DFT results

Task: estimate the a tunnelling model on r²SCAN (VASP, relaxed) result for silicon contacted by amorphous Ti0.33Si0.67 (sample 4) with In in place of Si at site 3 of plane 2 (4 neighboring Si atoms).
Answer: log₁₀(ρ_c in Ω·cm²) -9.31

Q: What does a tunnelling model on r²SCAN (VASP, relaxed) give for Sn_Si in the film at the a-Ti0.50Si0.50/Si interface (wide sample 10, site 10, coordination: 4 Ti, 3 Si)?
A: The log₁₀(ρ_c in Ω·cm²) is -9.16.

Q: What does a tunnelling model on r²SCAN (VASP, relaxed, force limit: 0.01) give for silicon contacted by amorphous Ti0.50Si0.50 (sample 23) with Ga in place of Si at site 1 of plane 2 (4 neighboring Si atoms)?
A: The log₁₀(ρ_c in Ω·cm²) is -9.14.

Task: estimate the a tunnelling model on r²SCAN (VASP, relaxed) result for wide sample 9 of an amorphous Ti0.50(Si,Ge)0.50 contact on Si0.5Ge0.5 with B-for-Ge substitution at site 5 (plane 1, 4 Ti and 2 Ge in the first coordination shell).
Answer: log₁₀(ρ_c in Ω·cm²) -9.21

Task: estimate the a tunnelling model on r²SCAN (VASP, relaxed) result for Al for Si in plane 3 (site 2, with 4 Si as neighbours) at a contact of amorphous Ti0.50Si0.50 on Si, sample 26.
Answer: log₁₀(ρ_c in Ω·cm²) -8.94

Q: What does a tunnelling model on r²SCAN (VASP, relaxed, k points: 6) give for silicon contacted by amorphous Ti0.50Si0.50 (sample 14) with P in place of Si at site 1 of plane 5 (4 neighboring Si atoms)?
A: The log₁₀(ρ_c in Ω·cm²) is -9.51.

Q: What does a tunnelling model on r²SCAN (VASP, unrelaxed) give for B in a void on the film side of the a-Ti0.50Si0.50/Si interface (sample 6, site 3, coordinated by 1 Ti and 2 Si)?
A: The log₁₀(ρ_c in Ω·cm²) is -8.71.

Task: estimate the a tunnelling model on HSE06 + SOC result for silicon contacted by amorphous Ti0.50Si0.50 (sample 14) with As in place of Si at site 1 of plane 3 (4 neighboring Si atoms).
Answer: log₁₀(ρ_c in Ω·cm²) -9.26

Task: estimate the a tunnelling model on r²SCAN (VASP, relaxed) result for a-Ti0.50(Si,Ge)0.50/Si0.5Ge0.5 contact sample #4 with Si-site P (plane 1, site #1, neighbors 2 × Ti, 1 × Ge, 3 × Si).
Answer: log₁₀(ρ_c in Ω·cm²) -9.09

Q: What does a tunnelling model on r²SCAN (VASP, relaxed, cutoff ev: 420, force limit: 0.015, spin orbit: False) give for Sb_Si at the a-Ti0.50Si0.50/Si contact (sample 14, plane 2, site 4, neighbours: 3 Ti, 3 Si)?
A: The log₁₀(ρ_c in Ω·cm²) is -9.31.

Q: What does a tunnelling model on r²SCAN (VASP, unrelaxed, k points: 6) give for substitutional Ga on Si site 1 (1 Ge and 3 Si neighbors) in layer 3 of the a-Ti0.33(Si,Ge)0.67/Si0.5Ge0.5 interface (sample 3)?
A: The log₁₀(ρ_c in Ω·cm²) is -9.36.

Task: estimate the a tunnelling model on r²SCAN (VASP, relaxed) result for the selenium impurity occupying silicon site 1 in plane 3, surrounded by 4 Si, at an amorphous Ti0.50Si0.50 contact on silicon (wide sample 1).
Answer: log₁₀(ρ_c in Ω·cm²) -9.43

Task: estimate the a tunnelling model on r²SCAN (VASP, relaxed, force limit: 0.01) result for substitutional Se on Si site 1 (2 Ge and 2 Si neighbors) in layer 5 of the a-Ti0.50(Si,Ge)0.50/Si0.5Ge0.5 interface (sample 2).
Answer: log₁₀(ρ_c in Ω·cm²) -9.50

Q: What does a tunnelling model on HSE06 + SOC give for As replacing Ge on the amorphous side of the Ti0.50(Si,Ge)0.50/Si0.5Ge0.5 contact (site 24 of wide sample 6, 7-fold Ti coordination)?
A: The log₁₀(ρ_c in Ω·cm²) is -8.58.

Q: What does a tunnelling model on r²SCAN (our DFT code, unrelaxed) give for S_Si at the a-Ti0.33Si0.67/Si contact (sample 1, plane 1, site 1, neighbours: 2 Ti, 3 Si)?
A: The log₁₀(ρ_c in Ω·cm²) is -9.32.

Q: What does a tunnelling model on r²SCAN (VASP, relaxed, spin orbit: False) give for substitutional Sb on Si site 1 (2 Ge and 2 Si neighbors) in layer 3 of the a-Ti0.50(Si,Ge)0.50/Si0.5Ge0.5 interface (sample 1)?
A: The log₁₀(ρ_c in Ω·cm²) is -9.51.